Relaxed structures from a DFT study of CH3NCH2 adsorbed on Al-terminated θ-CuAl2(001) precovered with 13.7 O per nm²

They can include metastable forms and reference structures, such as a clean host or a free molecule. Learned potentials proposed many of the starting structures, and made any amorphous part.

A slab (Al64C2Cu24H5NO20), relaxed in rev-vdW-DF2 with the first 48 atoms held:
116
Lattice="12.0884 0 0 0 12.0884 0 0 0 25" pbc="T T F"
Al 3.979 0.957 6
Al 10.023 0.957 6
Al 0.957 2.065 6
Al 7.001 2.065 6
Al 5.088 3.979 6
Al 11.132 3.979 6
Al 2.065 5.088 6
Al 8.11 5.088 6
Al 3.979 7.001 6
Al 10.023 7.001 6
Al 0.957 8.11 6
Al 7.001 8.11 6
Al 5.088 10.023 6
Al 11.132 10.023 6
Al 2.065 11.132 6
Al 8.11 11.132 6
Cu 0 0 7.218
Cu 6.044 0 7.218
Cu 3.022 3.022 7.218
Cu 9.066 3.022 7.218
Cu 0 6.044 7.218
Cu 6.044 6.044 7.218
Cu 3.022 9.066 7.218
Cu 9.066 9.066 7.218
Al 2.065 0.957 8.435
Al 8.11 0.957 8.435
Al 5.088 2.065 8.435
Al 11.132 2.065 8.435
Al 0.957 3.979 8.435
Al 7.001 3.979 8.435
Al 3.979 5.088 8.435
Al 10.023 5.088 8.435
Al 2.065 7.001 8.435
Al 8.11 7.001 8.435
Al 5.088 8.11 8.435
Al 11.132 8.11 8.435
Al 0.957 10.023 8.435
Al 7.001 10.023 8.435
Al 3.979 11.132 8.435
Al 10.023 11.132 8.435
Cu 0 0 9.653
Cu 6.044 0 9.653
Cu 3.022 3.022 9.653
Cu 9.066 3.022 9.653
Cu 0 6.044 9.653
Cu 6.044 6.044 9.653
Cu 3.022 9.066 9.653
Cu 9.066 9.066 9.653
Al 6.794 2.129 10.643
Al 2.02 11.139 10.715
Al 3.942 0.932 10.815
Al 0.885 2.186 10.828
Al 2.206 5.077 10.773
Al 8.078 5.189 10.821
Al 1.013 8.107 10.824
Al 6.957 8.155 10.755
Al 9.969 0.926 10.871
Al 10.136 7.022 10.918
Al 11.125 10.024 10.912
Al 5.023 10.106 10.901
Al 7.988 11.057 10.874
Al 4.099 7.103 11.031
Al 4.995 4.178 11.063
Al 10.927 4.026 11.187
Cu 12.014 0.036 12.012
Cu 3.055 2.885 12.048
Cu 8.661 2.928 11.975
Cu 0.203 6.035 11.992
Cu 9.141 8.986 12.043
Cu 2.945 9.089 12.058
Cu 5.948 12.081 12.068
Cu 6.196 6.236 12.213
O 10.47 3.992 13.043
Al 7.13 10.293 13.498
Al 1.949 7.247 13.625
Al 1.941 1.374 13.681
Al 4.152 11.1 13.692
Al 4.724 2.092 13.774
O 7.952 2.944 13.842
Al 6.911 4.383 13.812
O 0.943 5.777 13.814
Al 10.953 8.446 13.772
O 8.073 8.81 13.783
Al 10.181 11.661 13.756
O 0.829 12.061 13.829
O 6.171 1.01 13.901
O 2.699 10.089 13.857
Al 7.963 1.211 13.976
Al 5.144 7.907 13.974
Al 0.907 10.277 13.964
O 0.669 8.452 14.149
O 8.366 11.533 14.128
O 5.439 9.802 14.158
O 3.567 0.688 14.316
Al 11.074 2.744 14.277
Al 7.97 7.123 14.339
O 10.028 1.299 14.391
O 0.785 2.623 14.375
O 5.256 3.76 14.428
Al 10.09 5.27 14.387
O 3.598 6.943 14.362
O 11.092 10.22 14.355
O 10.006 7.078 14.478
O 8.271 5.35 14.616
Al 1.071 4.369 14.89
Al 4.183 5.213 15.064
O 11.266 4.277 15.358
N 6.336 7.375 15.476
O 2.662 4.514 15.563
C 5.664 6.165 16.111
H 7.183 9.232 16.148
H 6.434 5.502 16.544
C 6.62 8.375 16.544
H 5.094 6.552 16.979
H 5.688 8.755 16.992
H 7.218 7.906 17.345

A slab (Al64C2Cu24H5NO20), relaxed in rev-vdW-DF2 with the first 48 atoms held:
116
Lattice="12.0884 0 0 0 12.0884 0 0 0 25" pbc="T T F"
Al 3.979 0.957 6
Al 10.023 0.957 6
Al 0.957 2.065 6
Al 7.001 2.065 6
Al 5.088 3.979 6
Al 11.132 3.979 6
Al 2.065 5.088 6
Al 8.11 5.088 6
Al 3.979 7.001 6
Al 10.023 7.001 6
Al 0.957 8.11 6
Al 7.001 8.11 6
Al 5.088 10.023 6
Al 11.132 10.023 6
Al 2.065 11.132 6
Al 8.11 11.132 6
Cu 0 0 7.218
Cu 6.044 0 7.218
Cu 3.022 3.022 7.218
Cu 9.066 3.022 7.218
Cu 0 6.044 7.218
Cu 6.044 6.044 7.218
Cu 3.022 9.066 7.218
Cu 9.066 9.066 7.218
Al 2.065 0.957 8.435
Al 8.11 0.957 8.435
Al 5.088 2.065 8.435
Al 11.132 2.065 8.435
Al 0.957 3.979 8.435
Al 7.001 3.979 8.435
Al 3.979 5.088 8.435
Al 10.023 5.088 8.435
Al 2.065 7.001 8.435
Al 8.11 7.001 8.435
Al 5.088 8.11 8.435
Al 11.132 8.11 8.435
Al 0.957 10.023 8.435
Al 7.001 10.023 8.435
Al 3.979 11.132 8.435
Al 10.023 11.132 8.435
Cu 0 0 9.653
Cu 6.044 0 9.653
Cu 3.022 3.022 9.653
Cu 9.066 3.022 9.653
Cu 0 6.044 9.653
Cu 6.044 6.044 9.653
Cu 3.022 9.066 9.653
Cu 9.066 9.066 9.653
Al 11.319 3.91 10.653
Al 11.19 9.941 10.712
Al 6.999 2.032 10.755
Al 8.432 11.396 10.761
Al 1 1.925 10.858
Al 7.693 4.703 10.908
Al 2.001 5.036 10.938
Al 3.933 7.044 10.918
Al 10.152 7.225 10.871
Al 7.073 8.06 10.864
Al 4.093 0.902 11.008
Al 4.939 3.946 11.045
Al 1.034 7.994 10.978
Al 5.169 10.094 10.981
Al 1.974 11.047 10.955
Al 9.966 1.664 11.557
Cu 9.699 5.164 12.049
Cu 8.988 9.183 12.035
Cu 11.781 12.076 11.95
Cu 6.415 0.027 12.104
Cu 5.867 6.046 12.069
Cu 12.017 6.03 12.05
Cu 3.119 9.094 12.08
Cu 3.033 2.881 12.177
O 9.468 2.206 13.271
Al 1.244 10.624 13.616
Al 7.85 1.374 13.674
O 1.627 2.755 13.695
Al 1.091 4.463 13.691
Al 7.576 7.542 13.717
O 9.723 9.768 13.689
Al 7.794 4.476 13.753
O 6.811 5.946 13.832
O 11.815 11.678 13.945
Al 0.923 7.364 14.025
Al 3.915 0.059 14.093
O 6.905 2.938 14.072
Al 5.062 2.982 14.139
Al 4.558 8.817 14.081
O 6.418 8.838 14.078
Al 6.489 10.652 14.06
O 1.365 9.03 14.245
Al 0.783 1.25 14.285
O 2.142 12.079 14.312
Al 10.482 3.123 14.523
O 11.609 4.527 14.522
O 1.964 5.881 14.478
Al 10.345 5.906 14.455
O 4.673 10.602 14.53
O 9.037 7.29 14.725
Al 10.212 11.169 14.741
O 4.647 1.437 14.757
Al 3.708 5.921 14.79
O 4.441 4.408 14.871
O 9.211 4.442 14.863
O 11.468 7.272 14.947
Al 10.248 8.624 15.017
O 4.164 7.508 15.119
N 8.627 0.261 15.166
O 11.524 1.894 15.164
C 7.556 11.354 15.556
O 10.514 10.016 16.03
H 7.992 10.582 16.216
H 6.805 11.889 16.17
H 9.753 1.721 16.316
C 8.883 1.061 16.412
H 7.985 1.64 16.678
H 9.11 0.374 17.244

A slab (Al64C2Cu24H5NO20), relaxed in rev-vdW-DF2 with the first 48 atoms held:
116
Lattice="12.0884 0 0 0 12.0884 0 0 0 25" pbc="T T F"
Al 3.979 0.957 6
Al 10.023 0.957 6
Al 0.957 2.065 6
Al 7.001 2.065 6
Al 5.088 3.979 6
Al 11.132 3.979 6
Al 2.065 5.088 6
Al 8.11 5.088 6
Al 3.979 7.001 6
Al 10.023 7.001 6
Al 0.957 8.11 6
Al 7.001 8.11 6
Al 5.088 10.023 6
Al 11.132 10.023 6
Al 2.065 11.132 6
Al 8.11 11.132 6
Cu 0 0 7.218
Cu 6.044 0 7.218
Cu 3.022 3.022 7.218
Cu 9.066 3.022 7.218
Cu 0 6.044 7.218
Cu 6.044 6.044 7.218
Cu 3.022 9.066 7.218
Cu 9.066 9.066 7.218
Al 2.065 0.957 8.435
Al 8.11 0.957 8.435
Al 5.088 2.065 8.435
Al 11.132 2.065 8.435
Al 0.957 3.979 8.435
Al 7.001 3.979 8.435
Al 3.979 5.088 8.435
Al 10.023 5.088 8.435
Al 2.065 7.001 8.435
Al 8.11 7.001 8.435
Al 5.088 8.11 8.435
Al 11.132 8.11 8.435
Al 0.957 10.023 8.435
Al 7.001 10.023 8.435
Al 3.979 11.132 8.435
Al 10.023 11.132 8.435
Cu 0 0 9.653
Cu 6.044 0 9.653
Cu 3.022 3.022 9.653
Cu 9.066 3.022 9.653
Cu 0 6.044 9.653
Cu 6.044 6.044 9.653
Cu 3.022 9.066 9.653
Cu 9.066 9.066 9.653
Al 9.695 6.779 10.592
Al 6.832 2.119 10.673
Al 2.052 11.131 10.707
Al 3.99 0.9 10.807
Al 0.953 2.154 10.826
Al 1.006 8.142 10.799
Al 6.917 8.123 10.798
Al 9.989 0.882 10.864
Al 7.809 4.907 10.939
Al 3.896 6.956 10.888
Al 5.034 10.105 10.892
Al 11.093 10.051 10.915
Al 8.024 11.003 10.868
Al 4.899 4.174 10.999
Al 11.032 4.081 11.065
Al 1.859 5.039 11.43
Cu 0.011 -0.001 12.013
Cu 8.78 2.831 12.013
Cu 9.202 8.795 12.018
Cu 2.981 9.061 12.033
Cu 3.135 2.798 12.05
Cu 11.525 6.709 12.076
Cu 6.059 12.034 12.069
Cu 6.045 6.208 12.17
O 10.591 3.833 12.853
O 1.561 5.5 13.272
Al 7.358 10.222 13.494
Al 2.261 7.185 13.568
Al 2.122 1.222 13.674
Al 4.921 2.026 13.732
Al 7.147 4.337 13.706
Al 4.366 10.998 13.689
O 6.393 0.962 13.843
O 8.264 8.714 13.802
Al 10.417 11.542 13.787
O 1.014 11.904 13.809
O 2.924 9.982 13.874
Al 8.204 1.157 13.967
O 8.18 2.904 13.972
Al 5.446 7.83 14.029
Al 1.138 10.116 14.001
Al 10.395 5.427 14.056
Al 11.265 8.198 14.068
O 8.588 11.458 14.136
Al 11.259 2.724 14.154
O 5.679 9.729 14.174
O 3.775 0.597 14.297
O 0.975 2.505 14.319
O 5.471 3.713 14.332
O 8.525 5.455 14.254
O 11.334 10.037 14.332
O 10.265 1.226 14.362
O 3.868 6.928 14.398
O 0.997 8.26 14.366
Al 1.363 4.279 14.645
Al 8.342 7.183 14.682
O 11.597 4.392 15.022
Al 4.433 5.168 15.006
O 10.158 7.149 15.015
O 2.876 4.5 15.455
N 6.596 7.293 15.588
C 5.936 6.025 16.13
H 7.219 9.211 16.327
H 6.714 5.318 16.47
C 6.697 8.308 16.679
H 5.698 8.613 17.029
H 5.401 6.324 17.052
H 7.25 7.892 17.537

A slab (Al64Cu24O20), relaxed in rev-vdW-DF2 with the first 48 atoms held:
108
Lattice="12.0884 0 0 0 12.0884 0 0 0 25" pbc="T T F"
Al 3.979 0.957 6
Al 10.023 0.957 6
Al 0.957 2.065 6
Al 7.001 2.065 6
Al 5.088 3.979 6
Al 11.132 3.979 6
Al 2.065 5.088 6
Al 8.11 5.088 6
Al 3.979 7.001 6
Al 10.023 7.001 6
Al 0.957 8.11 6
Al 7.001 8.11 6
Al 5.088 10.023 6
Al 11.132 10.023 6
Al 2.065 11.132 6
Al 8.11 11.132 6
Cu 0 0 7.218
Cu 6.044 0 7.218
Cu 3.022 3.022 7.218
Cu 9.066 3.022 7.218
Cu 0 6.044 7.218
Cu 6.044 6.044 7.218
Cu 3.022 9.066 7.218
Cu 9.066 9.066 7.218
Al 2.065 0.957 8.435
Al 8.11 0.957 8.435
Al 5.088 2.065 8.435
Al 11.132 2.065 8.435
Al 0.957 3.979 8.435
Al 7.001 3.979 8.435
Al 3.979 5.088 8.435
Al 10.023 5.088 8.435
Al 2.065 7.001 8.435
Al 8.11 7.001 8.435
Al 5.088 8.11 8.435
Al 11.132 8.11 8.435
Al 0.957 10.023 8.435
Al 7.001 10.023 8.435
Al 3.979 11.132 8.435
Al 10.023 11.132 8.435
Cu 0 0 9.653
Cu 6.044 0 9.653
Cu 3.022 3.022 9.653
Cu 9.066 3.022 9.653
Cu 0 6.044 9.653
Cu 6.044 6.044 9.653
Cu 3.022 9.066 9.653
Cu 9.066 9.066 9.653
Al 6.797 2.096 10.664
Al 2.051 11.131 10.726
Al 9.96 0.909 10.845
Al 2.193 5.066 10.79
Al 8.088 5.146 10.816
Al 1.005 8.091 10.832
Al 6.97 8.163 10.756
Al 3.949 0.994 10.868
Al 0.952 2.158 10.854
Al 10.092 7.022 10.866
Al 4.054 7.067 10.88
Al 11.139 10.018 10.898
Al 5.019 10.086 10.904
Al 7.976 11.053 10.894
Al 5.038 4.162 11.042
Al 10.953 3.959 11.143
Cu 12.012 0.021 12.008
Cu 8.641 2.888 11.988
Cu 0.17 5.995 11.965
Cu 9.16 9.065 12.029
Cu 3.099 3.037 12.134
Cu 2.982 9.008 12.072
Cu 5.932 12.014 12.098
Cu 6.232 6.208 12.173
O 10.454 3.879 12.988
Al 4.83 7.861 13.452
Al 1.928 1.317 13.634
Al 8.25 6.989 13.56
Al 1.887 7.126 13.575
Al 7.104 10.137 13.569
Al 11.02 8.414 13.658
Al 4.163 11.013 13.698
Al 10.113 11.491 13.695
Al 4.764 2.011 13.764
Al 6.95 4.324 13.791
O 0.83 5.69 13.821
O 0.849 11.984 13.789
O 6.202 0.972 13.939
O 8.005 2.892 13.919
O 8.117 8.715 13.868
O 2.709 10.036 13.931
Al 7.989 1.135 14.012
Al 0.933 10.22 14.021
O 10.145 6.916 14.112
O 0.697 8.385 14.137
O 5.412 9.596 14.131
O 8.311 11.422 14.137
Al 10.985 2.595 14.214
Al 3.743 4.731 14.219
O 3.577 6.624 14.192
O 3.567 0.653 14.259
O 9.966 1.147 14.343
O 0.679 2.493 14.286
Al 10.085 5.143 14.331
O 5.304 3.745 14.423
O 11.122 10.144 14.353
O 8.267 5.399 14.495
Al 0.924 4.224 14.832
O 11.172 4.117 15.337
O 2.555 4.247 15.39
